Q: What does EAM (force field) give for Co5Pd2Ni (R3m)?
A: The lowest optical phonon frequency at Γ (imaginary shown as negative) is 43.06 cm^-1.